First-principles data

cubic Fe₄HgSb₁₂ (space group #204) was studied in DFT-r2SCAN, where its net magnetic moment μ equals 0.00 μ_B/atom.
trigonal HgPt₂Se₃ (space group #164) was studied in r²SCAN+rVV10, where its net magnetic moment μ equals 0.00 μ_B/atom.
Within DFT-r2SCAN, monoclinic VZn₆ (space group #12) is found to have a net magnetic moment μ of 0.00 μ_B/atom.
cubic Cs₂NaFeBr₆ (space group #225) was studied in r²SCAN+rVV10, where its net magnetic moment μ equals 0.00 μ_B/atom.
tetragonal Rb₂CrCl₅ (space group #107) was studied in r²SCAN+rVV10, where its net magnetic moment μ equals 0.38 μ_B/atom.
Within DFT-PBE, rhombohedral ErAuO (space group #166) (remark: 4f moments left out) is found to have a net magnetic moment μ of 0.00 μ_B/atom.
Cu5Ni2O7 (space group C2/m) was studied in DFT-r2SCAN, where its net magnetic moment μ equals 0.00 μ_B/atom.
tetragonal KBaAl₄Si₄ (space group #123) was studied in DFT-r2SCAN, where its net magnetic moment μ equals 0.00 μ_B/atom.
Within DFT-PBE, hexagonal PbAl₂O₄ (space group #173) is found to have a net magnetic moment μ of 0.00 μ_B/atom.
monoclinic MnFeF₆ (space group #14) was studied in r²SCAN+U, where its net magnetic moment μ equals 0.00 μ_B/atom.
tetragonal RbLi₄F₅ (space group #129) was studied in r²SCAN0, where its net magnetic moment μ equals 0.00 μ_B/atom.
Within DFT-r2SCAN, tetragonal MnPdAu (space group #129) is found to have a net magnetic moment μ of 0.00 μ_B/atom.
hexagonal MgAl₂P₂ (space group #194) was studied in DFT-r2SCAN, where its net magnetic moment μ equals 0.00 μ_B/atom.
Within DFT-PBE, half-Heusler ThRhSb is found to have a net magnetic moment μ of 0.00 μ_B/atom.
Within DFT-PBE, triclinic NiMn₂O₅ (space group #2) is found to have a net magnetic moment μ of 0.50 μ_B/atom.
orthorhombic BaCoN (space group #63) was studied in DFT-r2SCAN, where its net magnetic moment μ equals 0.00 μ_B/atom.